DFT results

compound & theory & remark & barrier height ΦBn [eV] & barrier height ΦBp [eV] \\
\hline
P4/mmm CoPt(001) on Fd-3m ZnAl2O4(100) & r2SCAN+rVV10 with HSE06 band edges & this method failed a lab check: a barrier's change between two metals on one substrate & 2.42 & 3.62 \\
Si(110)/Ni3Si interface, with segregated Sc & r2SCAN with HSE06 band edges & this method failed its lab check & 0.42 & 0.69 \\
Im-3m Nb(100)/R-3 CaMgC2O6(10-14) Schottky contact & r2SCAN+rVV10 with HSE06 band edges & this method failed a lab check: a barrier's change between two metals on one substrate & 1.99 & 5.21 \\
β-Ga2O3(001)/Ti2Pd3 interface & r2SCAN with HSE06 band edges & this method failed its lab check & 0.05 & 4.14 \\